When V_N near the Si3N4/Al0.25Ga0.75N interface on the polar faces of Al0.25Ga0.75N (0.8 Å into the Al0.25Ga0.75N from interface 2, the N face, (000-1), of Al0.25Ga0.75N against Si3N4, at a site bonded to 3 Ga + 1 Si) is calculated with TASK (remark: one site in one model; one charge is only metastable; the same calculation in HSE06 missed its lab check), the ε(+2/+1) − E_VBM, Al0.25Ga0.75N is -0.10 eV and the ε(-1/-2) − E_VBM, Al0.25Ga0.75N is 3.91 eV.